Simulation summary

1. bare W(110), tetraisopropoxohafnium adsorbed on a full inhibitor layer of aniline (bound by aniline → C6H6N* + ½ H2; 2.7 per nm²), 1.48 nm² cell: transition-state theory on rev-vdW-DF2//r2SCAN+rVV10 (remark: not checked against measurements; with estimated vibrations) Arrhenius activation energy E_a,des for desorption of the intact molecule, T = 250 °C 1.06 eV, log10(k_des/s⁻¹) for molecular desorption at 150 °C 7.2, log10(k_des/s⁻¹) for molecular desorption at 250 °C 9.7, log10(k_des/s⁻¹) for molecular desorption at 350 °C 11.3
2. bare cubic-phase TaN(100) with a distortion, MoCl5 adsorbed on a full inhibitor layer of 3-hexyne (bound by hexyne → C6H9* + ½ H2; 3.2 per nm²), simulation cell cross-section 1.54 nm²: transition-state theory on optB88-vdW//r2SCAN+rVV10 (remark: not checked against measurements; each molecule is taken to wait as the bound ion; its electronic state is in doubt; the adsorbed precursor is ionized, so this holds only at about one per cell; the ideal slab's distortion is peculiar to this cell; with estimated vibrations) Arrhenius activation energy E_a,des for desorption of the intact molecule, T = 400 °C 1.56 eV, log10(k_des/s⁻¹) for molecular desorption at 250 °C 1.8, log10(k_des/s⁻¹) for molecular desorption at 400 °C 5.2, log10(k_des/s⁻¹) for molecular desorption at 550 °C 7.3
3. 2×1 reconstruction of Si(100) with one NH2 and one H coadsorbed on each dimer and NH2 at the same end of every dimer in a row, MoCl5 adsorbed on a full inhibitor layer of butanethiol (bound by BuSH + NH2* → C4H9S* + NH3; 3.4 per nm²), simulation cell cross-section 1.18 nm²: transition-state theory on rev-vdW-DF2//r2SCAN+rVV10 (remark: not checked against measurements; with estimated vibrations) Arrhenius activation energy E_a,des for desorption of the intact molecule, T = 400 °C 0.48 eV, log10(k_des/s⁻¹) for molecular desorption at 250 °C 11.9, log10(k_des/s⁻¹) for molecular desorption at 400 °C 13.0
4. native cobalt oxide, modelled as wurtzite CoO(0001) with 5.7 bridging OH/nm², tricarbonyl(trimethylenemethane)ruthenium adsorbed on a full inhibitor layer of butylphosphonic acid (bound by BuPO3H2 → PC4H10O3* + H*; 2.8 per nm²), less one molecule per cell,, simulation cell cross-section 1.40 nm²: transition-state theory on r2SCAN+rVV10 (remark: not checked against measurements; with estimated vibrations) Arrhenius activation energy E_a,des for desorption of the intact molecule, T = 250 °C 0.86 eV, log10 of the pre-exponential factor for molecular desorption in s⁻¹ at 250 °C 17.6, log10(k_des/s⁻¹) for molecular desorption at 150 °C 7.3, log10(k_des/s⁻¹) for molecular desorption at 250 °C 9.3, log10(k_des/s⁻¹) for molecular desorption at 350 °C 10.6